{"compound": "manganese telluride", "space_group": "No. 194", "system": "at 1 GPa", "method": "PBEsol", "lattice constant a [Å]": 3.957, "unit-cell edge length c [Å]": 6.184, "density [g/cm^3]": 7.229, "mean NN distance [Å]": 2.759, "smallest first-neighbour distance of manganese [Å]": 2.759, "distance from Mn to its farthest first-shell neighbor [Å]": 3.092, "measured": "MnTe (NiAs type (B8), P63/mmc) at ambient pressure: a = 4.146, c = 6.709 Å (X-ray diffraction); MnTe (hexagonal, P63/mmc) at ambient pressure: density 6 g/cm³ (298 K)"}
{"compound": "AlZrCN", "space_group": "P4/mmm", "system": "+1.5% biaxial strain in the (001) plane", "method": "PBEsol", "density of electronic states g(E) within roughly 0.2 eV on either side of the Fermi level [states/eV per atom]": 0.251, "ΔE vs. the undeformed cell [meV/atom]": 7.558, "avg. in-plane stress (+ = tension) [GPa]": 7.236}